Simulation summary

Formula; Space group; Case; Theory; Remark; Result
interstitial Li atom in a-SiC:H with 42% H; -; q = +1, mean over supercells; RPA on r²SCAN's orbitals; "not checked against measurements; the glass is a bond-switching model; from 1 of 3 cells"; change from r2SCAN in the barrier to migrate 10 Å from its lowest site -0.04 eV
isolated neutral Li–Bi diatomic system; -; screened-to-unscreened ratio of the internuclear potential, for the lowest state found; scalar-relativistic r²SCAN; not checked against measurements; "screening function (0.125 Å apart) 0.354; screening function (0.15 Å apart) 0.302; screening function (0.2 Å apart) 0.224; screening function (0.25 Å apart) 0.175; screening function (0.3 Å apart) 0.139; screening function (0.35 Å apart) 0.112"
GaRu; Pm-3m; glide on (112) with slip vector 1/2[11-1]; r2SCAN; -; slip vector length 2.597 Å
Si(001)-(2×1):Cl with rebonded SB steps; -; "reaction H2(g) + Cl* → H* + HCl(g) (exchange with a surface group; the two bonds swap partners) at a surface Si atom that is rebonded to a step, cell cross-section 4.73 nm² parallel to the surface"; r²SCAN+rVV10; not checked against measurements; "adsorption energy before reaction (negative if bound) -0.09 eV; reaction energy (from the separated reactants to the separated products) 0.77 eV; reaction energy (from the separated reactants to the adsorbed products, before desorption) 0.84 eV"
dissociative electron ionisation of an isolated RuOCl3 molecule into RuCl3⁺, atomic oxygen and 2 outgoing electrons; -; -; r²SCAN-D4//ωB97X-D3(BJ); not checked against measurements; thermochemical threshold energy at 0 K 13.76 eV
amorphous InGaZnO4 generated with a cooling rate of 3 K/ps; -; "In atom (bonded to 5 O and 1 H; to 6 O without the defect; 1.93 Å from the defect) at an O vacancy holding one H (charge -1; as H on metal; the missing O was bonded to 2 In, 1 Ga and 1 Zn; nearest metals Zn at 1.7 Å, Ga at 1.7 Å, In at 2.0 Å, In at 2.3 Å and Zn at 3.2 Å)"; r2SCAN; "such values missed their lab check, which had only other elements; a learned potential made the glass; it may ionize in a larger cell; metals trap two of the electrons, and in HSE06 such forms are almost never as stable as charge +1"; "quadrupole coupling C_Q of ¹¹⁵In 190 MHz; field-gradient asymmetry η 0.52"
amorphous In-Ga-Zn-O (In:Ga:Zn = 1:1:4); -; "O atom (bonded to 1 In and 3 Zn; 2.83 Å from the defect) at an O vacancy holding two H (charge 0; as two H on metals; the missing O was bonded to 1 In and 3 Zn; nearest metals Zn at 1.9 Å, Zn at 2.1 Å, Zn at 2.3 Å, In at 2.6 Å and Zn at 3.1 Å)"; LAK on r²SCAN geometries; "such values missed their lab check; a learned potential made the glass"; quadrupole coupling C_Q of ¹⁷O 2.97 MHz
amorphous Si3N4 with 4.3 NH2 and 4.3 NH per 100 Å² of surface; -; reaction N-H* + TiBr4 → N-TiBr3* + HBr, supercell area 1.16 nm², p_gas = 10 Pa; transition-state theory on rev-vdW-DF2//r²SCAN+rVV10; "this method missed its lab check on sticking probabilities; includes a surface proton's move; its edge-sharing tetrahedra may be unusually reactive; one patch of a glass that a learned potential made; the saddle may be that of another motion; the slab has a lower form"; "Arrhenius activation energy of the reaction from the adsorbed state (250 °C) 1.00 eV; log10 of the rate constant of the reaction from the adsorbed state in s⁻¹ (250 °C) 3.5"
diamond-cubic germanium; -; Ti_Ge, most stable geometry for each charge state; r2SCAN; -; isotropic principal value of the elastic dipole (positive if it expands the crystal) (charge 0) 3.4 eV
MgF2(110); -; top Mg atom (originally bonded to 5 F) carrying 1 I (the surface has 1 F fewer), simulation cell with a 1.58 nm² cross-section parallel to the surface; r²SCAN+rVV10; -; "Bader charge of the Mg atom 1.79 e; outward displacement of the Mg atom 0.09 Å; length of the Mg atom's shortest bond to the surface 1.98 Å; number of the Mg atom's remaining bonds to the surface 5"
2H-aluminium nitride; -; In_Al; r²SCAN with HSE06 band edges; -; only stable charge 0.00 e
orthorhombic antipolar Hf0.5Zr0.5O2 (space group No. 61, Pbca) containing gadolinium on 12.5% and tantalum on 12.5% of its cation sites; -; zero external stress, random alloy modelled by one Hf12Zr12Gd4Ta4O64 SQS; r²SCAN+rVV10; -; "effective coordination number of Ta 6.6; mean bond length of Ta 2.048 Å; effective coordination number of O 3.3; mean bond length of O 2.137 Å"
B2 InPd; -; single-crystalline, (111) top surface, I ∥ [10-1], specularity parameter p = 0 at all surfaces; r²SCAN + a Boltzmann size-effect model; "not checked against measurements; its bulk resistivity comes from a calculation that missed its lab check"; "thin-film resistivity at 295 K (5 nm thick) 19.3 μΩ cm; thin-film resistivity at 295 K (10 nm thick) 14.7 μΩ cm; thin-film resistivity at 295 K (20 nm thick) 12.3 μΩ cm"
ZnO (zinc(II) oxide); P6_3mc; hexagonal wurtzite, shear plane (11-20), shear direction [0001], cell otherwise free to deform; PBEsol; past the first instability in r2SCAN; "true shear stress (at 28% shear strain) 9.48 GPa; true shear stress (at 30.3% shear strain) 9.83 GPa; true shear stress (at 31.5% shear strain) 9.73 GPa; true shear stress (at 32.4% shear strain) 9.54 GPa; true shear stress (at 33.2% shear strain) 8.96 GPa; true shear stress (at 35% shear strain) 2.57 GPa"
gas-phase dissociative ionization e⁻ + MoO2Me → Mo(O)Me + O⁺ + 2 e⁻; -; -; CCSD(T)//ωB97X-D3(BJ); "not checked against measurements; a large triples correction"; thermochemical threshold energy at 0 K 20.14 eV
methylated amorphous SiO2 (a model of SiOCH), with 2.8 Si-CH3 and 1.4 OH per nm²; -; "reaction HexSH → C6H13S* + H* (by S-H scission, opening one of the surface's Si-O bonds; HexSH = hexanethiol), 1.45 nm² cell"; ωB97M-V//r²SCAN+rVV10; "r2SCAN+rVV10 missed its lab check on barriers; one patch of a glass that a learned potential made; the slab may have a lower form"; "activation barrier (from the adsorbed state) 2.03 eV; transition-state energy (relative to the separated reactants) 1.11 eV"
gaseous BMe(NEt2); -; name: (diethylamido)(methyl)boron; PBE0-D3(BJ)//ωB97X-D3(BJ); "not checked against measurements; more diffuse functions might bind the anion more; the ion is at best metastable"; "adiabatic electron affinity -0.25 eV; anion vertical detachment energy -0.02 eV"
bare Ru(0001); -; "Pt atom (in C2H6Pt; bonded to 2 C, and to 3 Ru of the surface) of reacted Pt(MeCp)Me3 (split into C2H6Pt (on Ru), C6H7 (on Ru) and CH3 (on Ru)), coverage 0.99 per nm²"; r²SCAN ΔSCF on r²SCAN+rVV10 geometries; "not checked against measurements; other products may be lower; less sure for a transition metal in a compound"; "core-level Pt 4f7/2 binding-energy shift (relative to Pt bonded to 8 C in gaseous Pt(MeCp)Me3, after adding the adsorbate-free surface's work function) -2.11 eV; initial-state part of the Pt 4f7/2 shift (relative to Pt bonded to 8 C in gaseous Pt(MeCp)Me3, after adding the adsorbate-free surface's work function) 0.71 eV; final-state (screening) part of the Pt 4f7/2 shift (relative to Pt bonded to 8 C in gaseous Pt(MeCp)Me3, after adding the adsorbate-free surface's work function) -2.82 eV"
the N-terminated rock-salt TiN(111) / CsCl-type RuAl(110) junction; -; listed from the bottom up, matched at 10:6 surface cells, strained by up to 1.2%, each crystal's close-packed rows turned from the last one's by 19°; r2SCAN; an idealized interface; "interlayer spacing (between the lower TiN and the upper RuAl) 1.66 Å; shortest N-Al distance (between the lower TiN and the upper RuAl) 1.90 Å; shortest N-Ru distance (between the lower TiN and the upper RuAl) 1.92 Å; shortest Ti-Al distance (between the lower TiN and the upper RuAl) 2.89 Å; shortest Ti-Ru distance (between the lower TiN and the upper RuAl) 2.64 Å"
Ag(111) at zero adsorbate coverage; -; etch step SF6(g) → 3 F (each on 2 Ag) + SF3 (near the surface, with no covalent bond to it), where the SF3 is held as a cation (SF6 breaking its S-F bond), simulation cell with a 1.15 nm² cross-section parallel to the surface; rev-vdW-DF2//r²SCAN+rVV10; "not checked against measurements; a structure isn't fully relaxed"; "activation barrier (from the adsorbed state) 0.20 eV; transition-state energy (relative to the separated reactants) 0.03 eV; reverse barrier 1.62 eV; overall barrier (largest rise from any state to a later one) 0.20 eV"
bare Ru(0001) as against amorphous Ta2O5 with 4.7 × 10¹⁴ OH/cm²; -; initial uptake of bis(ethylcyclopentadienyl)ruthenium with no inhibitor, at 10 Pa precursor; transition-state theory on r²SCAN+rVV10 (no better than guessing on published processes); "this method missed its lab check on sticking probabilities; first steps on ideal surfaces, not a film's selectivity; one patch of a glass that a learned potential made; the limits are for a further step that takes 1 s or no time; the slab has a lower form; this approach missed its lab check on selectivity; uptake on Ru(0001) may be too high"; "lower limit of log10 of the uptake rate on Ru(0001) over that on Ta2O5 (150 °C) 0.0; upper limit of log10 of the uptake rate on Ru(0001) over that on Ta2O5 (150 °C) 10.2"
amorphous Al2O3 with 7.2 OH per nm²; -; "surface Al atom (bonded to 3 O, and to N of the adsorbate; 0.7 Å below the adsorbate-free surface's top heavy atom) beside intact adsorbed NH, coverage 0.90 per nm²"; r²SCAN on r²SCAN+rVV10 geometries; "one small patch, and a learned potential made the glass; the surface is metastable, as it has a lower form; at best metastable, as a reacted form is lower; a bond of the surface opens"; "Bader charge of Al (ground state) 2.47 e; Bader charge of Al (with the core hole, counting its charge) 2.92 e"
Pt3In7; Im-3m; r2SCAN structure; PBEsol + Boltzmann transport with a constant mean free path; "the same calculation in r2SCAN missed its lab check; the mean Hall coefficient's sign depends on the scattering that is assumed"; ordinary weak-field Hall coefficient at 295 K (negative if electron-like) 2.72 ×10⁻¹⁰ m³/C
H-covered GaN(0001), with one Al atom in the nearest like top site that isn't bonded to the site; -; reaction H* + H* → H2(g) (recombinative desorption) at two neighbouring top atoms (Ga-H and Ga-H), 0.75 ML H coverage, 1.05 nm² surface cell; rev-vdW-DF2//r²SCAN+rVV10; r2SCAN+rVV10 missed its lab check on barriers; "activation barrier 2.39 eV; reverse barrier (from the adsorbed products) 0.33 eV"